r²SCAN gives Ca3MgNi14 (space group R3m) a plasma frequency ω_p of 3.02 eV, a √⟨v_F²⟩ of 2.60 ×10⁵ m/s, an electrical resistivity times electron MFP of 16.2 ×10⁻¹⁶ Ω m², a minimum unscreened plasma frequency of 2.36 eV, a Drude plasma energy (maximum over directions) of 3.31 eV and a ρλ product along the best axis of 14.2 ×10⁻¹⁶ Ω m². r2SCAN+rVV10 gives Ba2La2OSb2 (space group I4/mmm) a color coordinate L* of 65, a CIELAB a* of -9, a CIELAB b* (+ yellow, − blue) of -1 and a C* value in CIELAB color space of 9. r2SCAN+rVV10 shifted to the HSE06 gap predicts that I2InNa (space group R3m) has a photon energy hν at the 1 per micron onset of direct absorption of 3.25 eV, a theoretical absorption onset energy minus bandgap of 0.59 eV, a photon energy hν at the 10 per micron onset of direct absorption of 3.32 eV, a 589 nm absorption coefficient due to k-conserving transitions of 0.00 per μm and an ideal PCE at 0.5 μm absorber thickness (direct transitions only) of 2.2 %. HSE gives Br6NaRb2Tl3 (space group C2/m) a theoretical direct gap E_g^dir of 4.00 eV, a theoretical energy gap including spin-orbit interaction of 3.79 eV and a theoretical direct band gap with SOC of 3.79 eV.